With r²SCAN+SOC, we obtain for Ir₆Sn₅B₂ (space group P6̄2m) (remark: The undoped crystal's own electrons and holes change the coefficient by 10 μV/K or more up to 10²¹ per cm³ at 300 K, up to 10²¹ at 600 K and up to 10²¹ at 900 K, and the second set's often at heavier doping and lower temperature too. Those values, of which some even have their sign reversed, hang on the overlap, and on giving electrons and holes the same relaxation time. r2SCAN can close a real gap. HSE06 gives these bands no gap) a Sa (undoped, 300 K) of -5 μV/K, a Sa (undoped, 600 K) of -1 μV/K, a Sa (undoped, 900 K) of 2 μV/K, a Seebeck coefficient Sc of the undoped material at 300 K of -4 μV/K, a Seebeck coefficient Sc of the undoped material at 600 K of 3 μV/K and a Seebeck coefficient Sc of the undoped material at 900 K of 11 μV/K.
Calculations on BaAgBi (space group P6₃/mmc) with r²SCAN+SOC (remark: The undoped crystal's own electrons and holes change the coefficient by 10 μV/K or more up to 10¹⁹ per cm³ at 300 K, up to 10¹⁹ at 600 K and up to 10²⁰ at 900 K, and the second set's often at heavier doping and lower temperature too. Those values, of which some even have their sign reversed, hang on the overlap, and on giving electrons and holes the same relaxation time. r2SCAN can close a real gap) yield a Sa (undoped, 300 K) of -23 μV/K, a Sa (undoped, 600 K) of -48 μV/K, a Sa (undoped, 900 K) of -57 μV/K, a Seebeck coefficient Sc of the undoped material at 300 K of -20 μV/K, a Seebeck coefficient Sc of the undoped material at 600 K of -36 μV/K and a Seebeck coefficient Sc of the undoped material at 900 K of -18 μV/K.
Calculations on SrCuP (space group P6₃/mmc) with r²SCAN+SOC (remark: The undoped crystal's own electrons and holes change the coefficient by 10 μV/K or more up to 10²⁰ per cm³ at 300 K, up to 10²⁰ at 600 K and up to 10²⁰ at 900 K, and the second set's often at heavier doping and lower temperature too. Those values hang on the overlap, and on giving electrons and holes the same relaxation time. r2SCAN can close a real gap. HSE06 gives these bands a gap of 0.35 eV) yield a Sa (undoped, 300 K) of 7 μV/K, a Sa (undoped, 600 K) of 20 μV/K, a Sa (undoped, 900 K) of 27 μV/K, a Seebeck coefficient Sc of the undoped material at 300 K of -40 μV/K, a Seebeck coefficient Sc of the undoped material at 600 K of -59 μV/K and a Seebeck coefficient Sc of the undoped material at 900 K of -84 μV/K.
Calculations on CaPtO3 (space group Cmcm) with r²SCAN+SOC yield a Sa (undoped, 900 K) of -908 μV/K, a thermopower S (undoped, b direction, 900 K) of -1034 μV/K and a Seebeck coefficient Sc of the undoped material at 900 K of 893 μV/K.
Calculations on Ba₃AlP₃ (space group Cmce) with r²SCAN+SOC (remark: The undoped crystal's own electrons and holes change the coefficient by 10 μV/K or more up to 10¹⁸ per cm³ at 900 K, and the second set's often at heavier doping and lower temperature too. Those values hang on the gap, and on giving electrons and holes the same relaxation time. r2SCAN usually makes a gap too narrow. HSE06 gives these bands a gap of 1.31 eV) yield a thermoelectric power of the undoped crystal at 600 K of -202 μV/K and a thermoelectric power of the undoped crystal at 900 K of -192 μV/K.
Calculations on SrAg2Te2 (space group P-3m1) with r²SCAN+SOC yield a Sa (undoped, 600 K) of -545 μV/K, a Sa (undoped, 900 K) of -360 μV/K, a Seebeck coefficient Sc of the undoped material at 600 K of -655 μV/K and a Seebeck coefficient Sc of the undoped material at 900 K of -392 μV/K.
Calculations on lanthanum tantalum oxynitride (LaTaON₂) (space group Fmmm) with r²SCAN+SOC (remark: The undoped crystal's own electrons and holes change the coefficient by 10 μV/K or more up to 10¹⁹ per cm³ at 900 K, and the second set's often at heavier doping and lower temperature too. Those values hang on the gap, and on giving electrons and holes the same relaxation time. r2SCAN usually makes a gap too narrow. HSE06 gives these bands a gap of 1.60 eV) yield a thermoelectric power of the undoped crystal at 600 K of -458 μV/K and a thermoelectric power of the undoped crystal at 900 K of -322 μV/K.
Calculations on InSb₂Se (space group C2/m) with r²SCAN+SOC (remark: The undoped crystal's own electrons and holes change the coefficient by 10 μV/K or more up to 10¹⁹ per cm³ at 300 K, up to 10²⁰ at 600 K and up to 10²⁰ at 900 K, and the second set's often at heavier doping and lower temperature too. Those values hang on the overlap, and on giving electrons and holes the same relaxation time. r2SCAN can close a real gap. HSE06 gives these bands a gap of 0.17 eV) yield an intrinsic thermopower along the third most conductive direction at 300 K of 8 μV/K, an intrinsic thermopower along the third most conductive direction at 600 K of -14 μV/K and an intrinsic thermopower along the third most conductive direction at 900 K of -15 μV/K.